Simulation summary

Compound & Symmetry & Functional & Result \\
\hline
orthorhombic Cs1 H2 I1 S1 & #51 & r2SCAN+rVV10 & average volume of cesium atoms by Bader partitioning 40.0 Å³; average volume of hydrogen atoms by Bader partitioning 6.6 Å³; average volume of sulfur atoms by Bader partitioning 32.9 Å³; average volume of iodine atoms by Bader partitioning 56.9 Å³ \\
Y2NS & R-3m & r²SCAN & average volume of yttrium atoms by Bader partitioning 14.2 Å³; average volume of nitrogen atoms by Bader partitioning 17.2 Å³; average volume of sulfur atoms by Bader partitioning 25.2 Å³ \\
cubic N1 S1 Sn2 Sr6 & #225 & r2SCAN+rVV10 & average volume of strontium atoms by Bader partitioning 21.7 Å³; average volume of tin atoms by Bader partitioning 66.6 Å³; average volume of nitrogen atoms by Bader partitioning 20.2 Å³; average volume of sulfur atoms by Bader partitioning 31.6 Å³ \\
orthorhombic C2 Fe1 Ta4 & #63 & r²SCAN & average volume of tantalum atoms by Bader partitioning 13.5 Å³; average volume of iron atoms by Bader partitioning 16.0 Å³; average volume of carbon atoms by Bader partitioning 11.5 Å³ \\
tetragonal Ni1 Pd4 Zn5 & #123 & r²SCAN & average volume of nickel atoms by Bader partitioning 12.5 Å³; average volume of palladium atoms by Bader partitioning 16.6 Å³; average volume of zinc atoms by Bader partitioning 11.2 Å³ \\
weberite Na$_{2}$NiInF$_{7}$ & - & r2SCAN+U & average volume of sodium atoms by Bader partitioning 8.4 Å³; average volume of nickel atoms by Bader partitioning 8.9 Å³; average volume of indium atoms by Bader partitioning 11.0 Å³; average volume of fluorine atoms by Bader partitioning 14.7 Å³ \\
triclinic C$_{11}$H$_{8}$IN$_{3}$O & #2 & r2SCAN+rVV10 & average volume of carbon atoms by Bader partitioning 9.5 Å³; average volume of hydrogen atoms by Bader partitioning 5.6 Å³; average volume of oxygen atoms by Bader partitioning 16.6 Å³; average volume of nitrogen atoms by Bader partitioning 15.0 Å³; average volume of iodine atoms by Bader partitioning 44.9 Å³ \\
cubic Pd1 Rh1 Zn2 & #225 & r²SCAN & average volume of rhodium atoms by Bader partitioning 16.6 Å³; average volume of palladium atoms by Bader partitioning 16.1 Å³; average volume of zinc atoms by Bader partitioning 10.7 Å³ \\
rhombohedral Ca2 Ga2 La1 Zn2 & #166 & r²SCAN & average volume of calcium atoms by Bader partitioning 20.0 Å³; average volume of lanthanum atoms by Bader partitioning 23.8 Å³; average volume of zinc atoms by Bader partitioning 24.5 Å³; average volume of gallium atoms by Bader partitioning 35.2 Å³ \\
monoclinic Au4 Mn2 Zn3 & #12 & r²SCAN & average volume of manganese atoms by Bader partitioning 11.5 Å³; average volume of gold atoms by Bader partitioning 20.6 Å³; average volume of zinc atoms by Bader partitioning 12.5 Å³ \\
YSc2Mg3 & P4/mmm & r²SCAN & average volume of yttrium atoms by Bader partitioning 23.3 Å³; average volume of scandium atoms by Bader partitioning 18.9 Å³; average volume of magnesium atoms by Bader partitioning 29.2 Å³ \\
MgCu2-type ScNi$_{2}$ & - & r²SCAN & average volume of scandium atoms by Bader partitioning 10.7 Å³; average volume of nickel atoms by Bader partitioning 14.7 Å³ \\
BaLa4In5 & P4/mmm & r²SCAN & average volume of barium atoms by Bader partitioning 30.5 Å³; average volume of lanthanum atoms by Bader partitioning 26.6 Å³; average volume of indium atoms by Bader partitioning 37.4 Å³ \\
tetragonal As1 La1 O1 Rh1 & #129 & r²SCAN & average volume of lanthanum atoms by Bader partitioning 19.5 Å³; average volume of rhodium atoms by Bader partitioning 18.4 Å³; average volume of arsenic atoms by Bader partitioning 21.7 Å³; average volume of oxygen atoms by Bader partitioning 13.4 Å³ \\
tetragonal B2 Hf2 Ru5 V1 & #127 & r²SCAN & average volume of hafnium atoms by Bader partitioning 12.1 Å³; average volume of vanadium atoms by Bader partitioning 9.5 Å³; average volume of ruthenium atoms by Bader partitioning 16.5 Å³; average volume of boron atoms by Bader partitioning 7.7 Å³ \\
C2H3K2O5P & P21/c & r2SCAN+rVV10 & average volume of potassium atoms by Bader partitioning 19.1 Å³; average volume of hydrogen atoms by Bader partitioning 4.2 Å³; average volume of carbon atoms by Bader partitioning 7.9 Å³; average volume of phosphorus atoms by Bader partitioning 3.5 Å³; average volume of oxygen atoms by Bader partitioning 17.1 Å³ \\
tetragonal Cu1 Ir4 Ti5 & #123 & r²SCAN & average volume of titanium atoms by Bader partitioning 9.3 Å³; average volume of iridium atoms by Bader partitioning 21.2 Å³; average volume of copper atoms by Bader partitioning 16.7 Å³ \\
hexagonal Mg1 Rh1 Y1 & #189 & r²SCAN & average volume of yttrium atoms by Bader partitioning 16.6 Å³; average volume of magnesium atoms by Bader partitioning 7.3 Å³; average volume of rhodium atoms by Bader partitioning 37.8 Å³ \\
C16H20AuN4NaO4S6 & P-1 & r2SCAN+rVV10 & average volume of sulfur atoms by Bader partitioning 23.9 Å³ \\
rhombohedral Br6 Ge1 Mn1 Tl2 & #148 & r2SCAN+U+rVV10 & average volume of thallium atoms by Bader partitioning 32.8 Å³; average volume of manganese atoms by Bader partitioning 12.0 Å³; average volume of germanium atoms by Bader partitioning 16.9 Å³; average volume of bromine atoms by Bader partitioning 34.5 Å³ \\
hexagonal CmPt$_{2}$Sn & #194 & r²SCAN & average Bader volume of Cm 19.0 Å³; average volume of platinum atoms by Bader partitioning 22.6 Å³; average volume of tin atoms by Bader partitioning 19.2 Å³ \\
tetragonal Ga1 Ni5 Zn2 & #139 & r²SCAN & average volume of nickel atoms by Bader partitioning 11.4 Å³; average volume of zinc atoms by Bader partitioning 11.0 Å³; average volume of gallium atoms by Bader partitioning 11.2 Å³ \\
Ag2As2O7 & C2/c & r²SCAN & average volume of silver atoms by Bader partitioning 18.0 Å³; average volume of arsenic atoms by Bader partitioning 8.0 Å³; average volume of oxygen atoms by Bader partitioning 15.3 Å³ \\
C6H16Cl2N12O & Cmc21 & r2SCAN+rVV10 & average volume of carbon atoms by Bader partitioning 4.3 Å³; average volume of hydrogen atoms by Bader partitioning 2.7 Å³; average volume of oxygen atoms by Bader partitioning 20.5 Å³; average volume of nitrogen atoms by Bader partitioning 15.3 Å³; average volume of chlorine atoms by Bader partitioning 33.5 Å³ \\
tetragonal Au3 Ba2 Mg1 Sn4 & #115 & r²SCAN & average volume of barium atoms by Bader partitioning 27.5 Å³; average volume of magnesium atoms by Bader partitioning 7.9 Å³; average volume of gold atoms by Bader partitioning 29.4 Å³; average volume of tin atoms by Bader partitioning 29.1 Å³ \\
orthorhombic Cu1 In1 Ni14 & #38 & r²SCAN & average volume of nickel atoms by Bader partitioning 11.0 Å³; average volume of copper atoms by Bader partitioning 10.9 Å³; average volume of indium atoms by Bader partitioning 13.3 Å³ \\
triclinic Cl6 Cr1 Pb1 Tl2 & #2 & r2SCAN+U+rVV10 & average volume of thallium atoms by Bader partitioning 33.1 Å³; average volume of lead atoms by Bader partitioning 23.2 Å³; average volume of chromium atoms by Bader partitioning 11.4 Å³; average volume of chlorine atoms by Bader partitioning 30.0 Å³ \\
monoclinic Mo1 S6 V2 & #12 & r2SCAN+rVV10 & average volume of vanadium atoms by Bader partitioning 8.4 Å³; average volume of molybdenum atoms by Bader partitioning 12.4 Å³; average volume of sulfur atoms by Bader partitioning 21.9 Å³ \\
HfIr6Ga5 & Immm & r²SCAN & average volume of hafnium atoms by Bader partitioning 11.2 Å³; average volume of iridium atoms by Bader partitioning 18.5 Å³; average volume of gallium atoms by Bader partitioning 10.3 Å³ \\
orthorhombic ordered K$_{2}$AuSb$_{0.5}$As$_{0.5}$ & #38 & r2SCAN+rVV10 & average volume of potassium atoms by Bader partitioning 23.1 Å³; average volume of gold atoms by Bader partitioning 34.7 Å³; average volume of antimony atoms by Bader partitioning 46.1 Å³; average volume of arsenic atoms by Bader partitioning 39.2 Å³ \\
monoclinic Cu6 Sn1 Zn2 & #12 & r²SCAN & average volume of copper atoms by Bader partitioning 12.5 Å³; average volume of zinc atoms by Bader partitioning 12.4 Å³; average volume of tin atoms by Bader partitioning 18.9 Å³ \\
tetragonal In1 Pt4 Rh4 & #139 & r²SCAN & average volume of rhodium atoms by Bader partitioning 14.3 Å³; average volume of platinum atoms by Bader partitioning 16.3 Å³; average volume of indium atoms by Bader partitioning 12.6 Å³ \\